WC predicts that L12 CrPt₃ in Pm-3m ((001) in-plane biaxial strain of +1.5%, no out-of-plane cell relaxation) has a near-Fermi-level density of states (DOS, window half-width ≈ 0.2 eV) of 1.306 states/eV per atom, a degree of spin polarisation around E_F of 57.08 % and a max. atomic spin moment m_s of 2.743 Bohr magnetons. Measurements on unstrained CrPt3 (Pm-3m) find an ordered moment of 2.22 μB (for Cr, 300 K, ordered alloy).